DFT results

DFT-PBE gives a silicon-on-phosphorus substitution in AlBP₂ (P4̄m2) (1/16 substitution) (remark: doubtful: it includes the strain energy of another functional's geometry) an energy of substitution of 1.48 eV.